PtNi7Si8 (No. 8), uniaxially strained by +1.5% along [010] by DFT-PBE (remark: doubtful) -> strain-induced change in total energy 1.116 meV/atom
WMoSe3Te, atomically thin sheet, uniaxially strained in-plane by -0.75%, normal to a shortest lattice vector by Stillinger-Weber (force field) -> strain-induced change in total energy 0.602 meV/atom, σ_2D (uniaxial, tensile positive) -0.788 N/m
NbBi (I41md), -1.6% biaxial strain in the (001) plane by DFT-PBE -> strain-induced change in total energy 6.287 meV/atom, average of the two in-plane principal stresses (tension taken as positive) -2.251 GPa
Se (No. 152), ε_biax = +2.4% in the (0001) plane, all other strains zero by revPBE+D3(BJ) -> strain-induced change in total energy 4.562 meV/atom, average of the two in-plane principal stresses (tension taken as positive) 1.203 GPa
W2Mo2BP (No. 4), ε = +1.5% along [100], all other strain components zero by PET-MAD-S 1.6 (machine-learned potential) -> strain-induced change in total energy 4.602 meV/atom, σ_uniaxial (tensile > 0) 6.815 GPa
In3Ga2Sb5 (No. 160), (0001)-plane biaxial strain: -0.75% by MACE-MPA-0 (machine-learned potential) -> strain-induced change in total energy 1.093 meV/atom, average of the two in-plane principal stresses (tension taken as positive) -0.701 GPa
Si6Ge3CSn2 (No. 1), (010)-plane biaxial strain: +1% by DFT-PBEsol -> strain-induced change in total energy 2.261 meV/atom, average of the two in-plane principal stresses (tension taken as positive) 1.667 GPa
In3GaN4 (Pm), -1% biaxial strain in the (001) plane by PBEsol+D3(BJ) -> strain-induced change in total energy 2.062 meV/atom, average of the two in-plane principal stresses (tension taken as positive) -2.318 GPa
Cu2ZnSnSe4 (I-42m), +1.5% biaxial strain in the (100) plane, other dimensions held by DFT-PBE -> strain-induced change in total energy 3.931 meV/atom, average of the two in-plane principal stresses (tension taken as positive) 1.700 GPa
H2FeO2, atomically thin sheet, in-plane strain: -1%, biaxial by MACE-MPA-0 (machine-learned potential) -> strain-induced change in total energy 0.923 meV/atom, mean in-plane 2D stress (positive = tensile) -0.785 N/m
In3GaSe3S (P3m1), +4.5% shear strain between [1-100] and [0001] by PBE+D3(BJ) -> strain-induced change in total energy 1.701 meV/atom, stress in shear 0.422 GPa
SbSeI (Pnma), +1% uniaxial strain along [100], other dimensions held by PET-OMAD-S+D3(BJ) (machine-learned potential) -> strain-induced change in total energy 0.409 meV/atom, σ_uniaxial (tensile > 0) 0.447 GPa